1. Si(110) surface with its remaining dangling bonds terminated by H, reaction Cl* + H* → HCl(g) (recombinative desorption) at two bonded surface atoms (Si-Cl and Si-H), 1.25 nm² supercell: HSE06-D3(BJ)//r²SCAN+rVV10 (remark: r2SCAN+rVV10 missed its lab check on barriers) activation energy 2.74 eV, barrier for the back reaction of the adsorbed products 0.02 eV, overall reaction barrier, maximum energy rise from any state to a subsequent state, including product desorption 3.06 eV
2. dehydrated surface of amorphous SiO2 bearing strained, exposed Si centers and 1.4 free OH groups per square nanometer, reaction Mo(CO)6 → MoC6O6* (in which the surface's Si-O bond parts), surface cell area 1.45 nm²: HSE06-D3(BJ)//r²SCAN+rVV10 (remark: r2SCAN+rVV10 missed its lab check on barriers; one patch of a glass that a learned potential made; the slab has a lower form) transition-state energy relative to the adsorbed state 1.54 eV, ETS relative to the separated reactants 0.77 eV
3. otherwise hydrogen-covered silicon (001)-(2×1) surface, reaction Si2H6(g) → SiH3* + SiH3* (dissociative adsorption; SiH3 goes to the Si atom and SiH3 to the Ge atom) at the two atoms of one dimer (bare Si and bare Ge), 2.36 nm² supercell: ωB97M-V//r²SCAN+rVV10 with a CCSD(T) cluster correction (remark: r2SCAN+rVV10 missed its lab check on barriers) forward reaction barrier from the adsorbed state 0.71 eV, ETS relative to separated reactants 0.14 eV, reverse reaction barrier 2.68 eV, Ea,overall (largest energy increase from any state to a later one) 0.71 eV
4. (0001) face of beta-Si3N4 carrying 6.0 NH2 and 6.0 NH groups per square nanometer, etch step (*N)2(*NH)SiCl + HF(g) → (*N)2(*NH)SiF + HCl(g) (HF replacing Cl), cell area 1.50 nm²: HSE06-D3(BJ)//r²SCAN+rVV10 with a CCSD(T) cluster correction (remark: r2SCAN+rVV10 missed its lab check on barriers) ΔE‡ relative to the adsorbed reactants 1.74 eV, TS energy relative to isolated reactants 1.32 eV, transition-state energy relative to the adsorbed products 2.21 eV